* a-InZnO (In:Zn = 1:3), Zn atom (bonded to 5 O; 3.68 Å from the defect) at an O vacancy with one H 2.4 Å away (charge -1; as H on metal; the missing O was bonded to 1 In and 3 Zn; the metals nearest to the vacant site are In at 1.7 Å, Zn at 1.8 Å, Zn at 2.0 Å, Zn at 2.3 Å and In at 3.3 Å): LAK on r2SCAN geometries (remark: such values missed their lab check; a learned potential made the glass; it may ionize in a larger cell; metals trap two of the electrons, and in HSE06 such forms are almost never as stable as charge +1) ⁶⁷Zn quadrupolar coupling constant C_Q 12.1 MHz
* Ir(CH2CHCH2)3* dissociation into Ir(CH2CHCH2)2* and CH2CHCH2* on O-precovered Ir(211) (7.7 O/nm²), surface cell area 1.82 nm²: optB88-vdW//rev-vdW-DF2 (remark: the same calculation in rev-vdW-DF2 missed its lab check on clean surfaces' barriers; it binds differently on the clean surface) transition-state energy relative to that on the clean surface, both referenced to the gas phase 3.81 eV
* corundum (Al2O3), Ga_Al-C_O associate, ground-state structure at each charge state q: HSE06 (remark: not checked against measurements) formation energy change ΔE_form at the VBM for defect charge -2 and a -1.5% hydrostatic change in cell volume 358 meV, formation energy change ΔE_form at the VBM for defect charge -2 and a +1.5% hydrostatic change in cell volume -357 meV, change in defect formation energy at -2% biaxial strain in the (001) plane for charge state -2, with the Fermi level at the VBM 631 meV, change in defect formation energy at +2% biaxial strain in the (001) plane for charge state -2, with the Fermi level at the VBM -1063 meV, strain-induced shift in formation energy for the lowest-energy defect orientation, uniaxial stress along [100], -1% strain, q = -2, EF = E_VBM 88 meV, strain-induced shift in formation energy for the lowest-energy defect orientation, uniaxial stress along [100], +1% strain, q = -2, EF = E_VBM -208 meV
* freestanding Hf0.5Zr0.5O2 membrane with (010) faces and 6 cation layers, derived from the antipolar orthorhombic Pbca polymorph, hkl relative to a 10.0 Å × 5.2 Å × 5.1 Å cell, alternating Hf and Zr cation planes, each surface covered with 2 HF per 51 Å² cell: r2SCAN+rVV10 (remark: not checked against measurements) surface formation energy (mean of both faces, relative to the crystal and free HF at 0 K) 0.29 J/m², ΔE vs. bulk m-phase (P21/c) and free HF at 0 K 97.7 meV per cation, total energy of the corresponding bulk phase relative to the bulk m-phase (P21/c) 21.6 meV per cation
* V_Si near the SiO2/Si0.75Ge0.25(001) interface (Si0.75Ge0.25 strain-relaxed), 7.9 Å deep in Si0.75Ge0.25 from interface 1, site coordinated by 1 Ge and 3 Si: HSE06 (remark: one site in one model) net spin magnetic moment in charge state 0 0.00 Bohr magnetons, shortest distance between neighbouring atoms across the vacancy, Si-Ge, charge state 0 2.84 angstrom
* Sc-doped m-HfO2 (P21/c), 6.25 cat% Sc, with 1.56% compensating O vacancies, coherent with the (111) plane of the polar phase at -2% biaxial strain, in its own most stable orientation, one SQS supercell (Hf30Sc2O63): r²SCAN (remark: not checked against measurements; the monoclinic phase is strongly distorted) relative energy with respect to the ferroelectric Pca2_1 film -10.0 meV per formula unit
* Si46N32C26H28 model of a-SiCN:H at 21 at% H, reaction Si-C + H2 → Si-H + H-C of one molecule with one Si-C bond, local geometry of one 2.03 Å bond selected for an energetically low transition state: target Si linked to 2 N and 2 C, outgoing C to 4 Si with back bonds at 112°, 121° and 131° to the reacting bond: r2SCAN on r2SCAN+rVV10 geometries (remark: the same calculation in r2SCAN+rVV10 missed its lab check on reaction energies; the glass is a bond-switching model; this glass's gap and easiest reactions may be those of defects) energy of the product minus that of the free molecule plus the empty glass -0.35 eV
* Zr (single atom) / free-standing pristine 1L 1T-PtS2, at the energy maximum along the penetration reaction coordinate: r2SCAN+rVV10 absolute out-of-plane displacement from the sheet mid-plane 1.38 angstrom